* wurtzite lithium fluoride, biaxially strained by -2% in the (11-20) plane: PBEsol E<sub>strained</sub> − E<sub>unstrained</sub> 2.083 meV/atom, avg. in-plane stress (+ = tension) -1.175 GPa
* Ta3VW2N6 in Pmm2, -1.5% biaxial strain in the (001) plane: PET-OMAD-S (machine-learned potential) E<sub>strained</sub> − E<sub>unstrained</sub> 10.15 meV/atom, avg. in-plane stress (+ = tension) -11.03 GPa
* IInTe, 2D form, uniaxial strain ε<sub>xx</sub> = +0.75%, x ∥ shortest lattice vector: PBE E<sub>strained</sub> − E<sub>unstrained</sub> 0.201 meV/atom, 2D uniaxial stress σ (positive in tension) 0.160 N/m
* orthorhombic ordered Mg<sub>0.5</sub>Zn<sub>0.5</sub>O in Pmn2<sub>1</sub>, +1.5% uniaxial strain parallel to [001]: MACE-MPA-0 (machine-learned potential) E<sub>strained</sub> − E<sub>unstrained</sub> 1.124 meV/atom, uniaxial stress σ (positive in tension) 2.008 GPa
* orthorhombic BaO<sub>6</sub>SrZr<sub>2</sub> in Pmm2, -1.5% uniaxial strain parallel to [001]: MACE-MPA-0 (machine-learned potential) E<sub>strained</sub> − E<sub>unstrained</sub> 2.326 meV/atom, uniaxial stress σ (positive in tension) -3.426 GPa
* rhombohedral ordered Sn<sub>0.5</sub>Ge<sub>0.5</sub> in R-3m, +3% biaxial strain in (0001), no Poisson relaxation: GFN1-xTB (tight binding) E<sub>strained</sub> − E<sub>unstrained</sub> 16.46 meV/atom, avg. in-plane stress (+ = tension) 2.754 GPa
* rhombohedral C<sub>2</sub>CdHgO<sub>6</sub> in R-3, biaxially strained by +4.5% in the (0001) plane: PBE (remark: doubtful) E<sub>strained</sub> − E<sub>unstrained</sub> 19.97 meV/atom
* monoclinic calcium orthosilicate in P2<sub>1</sub>/c, -4.5% uniaxial deformation along [100], cell otherwise fixed: MACE-MPA-0+D3(BJ) (machine-learned potential) E<sub>strained</sub> − E<sub>unstrained</sub> 14.55 meV/atom, uniaxial stress σ (positive in tension) -7.758 GPa